Computed values

Within r²SCAN, CaPd₃PtB [P6/mmm, hexagonal] is found to have a resistivity–mean free path product along the worst axis of 22.6 ×10⁻¹⁶ Ω m².

Fe5Ni6Ga [Immm] was studied in r²SCAN, where its resistivity–mean free path product along the worst axis equals 12.6 ×10⁻¹⁶ Ω m² and its degree of spin polarization of the current equals 71 %.

Y₂MgGa₂ [P4/mbm, tetragonal] was studied in r²SCAN, where its resistivity–mean free path product along the worst axis equals 28.1 ×10⁻¹⁶ Ω m².

Within r²SCAN, Ni6Cu3Al [P21/m] is found to have a resistivity–mean free path product along the worst axis of 13.6 ×10⁻¹⁶ Ω m² and a degree of spin polarization of the current of 63 %.